Calculated properties

isolated neutral Ge–Pt atom pair, lowest-lying state found, rV(r)/(Z_1Z_2) in atomic units by scalar-relativistic r2SCAN (remark: not checked against measurements; lacks spin-orbit coupling, which matters here) => ratio of the interatomic potential to the unscreened nuclear Coulomb repulsion at 1.6 Å 0.000242, ratio of the interatomic potential to the unscreened nuclear Coulomb repulsion at 1.8 Å -0.000110, ratio of the interatomic potential to the unscreened nuclear Coulomb repulsion at 2 Å -0.000263